Q: What does r²SCAN give for an In atom (neighbours O at 2.09, 2.10, 2.15, 2.18 and 2.22 Å; nearest metal Zn at 3.21 Å; 3.49 Å from the defect) at an O vacancy holding one H (charge 0; as H on metal; the missing O was bonded to 2 In and 1 Zn; nearest metals In at 1.8 Å, In at 1.9 Å, Zn at 2.2 Å, Zn at 2.5 Å and In at 3.5 Å) in low-density a-InGaZnO4 (ρ = 5.24 g/cm³) (remark: not checked against measurements; a learned potential made the glass; this method's Ga and In couplings were 30 to 70% too small in two measured radicals; the isotropic part lacks core polarization; this form is never the stable one in HSE06)?
A: The isotropic ¹¹⁵In HFCC is 63.1 MHz, the ¹¹⁵In HFCC (smallest-magnitude principal component) is 62.1 MHz, the second-strongest principal hyperfine coupling to the indium-115 nucleus is 62.8 MHz and the ¹¹⁵In hyperfine interaction along the principal axis of strongest coupling is 64.4 MHz.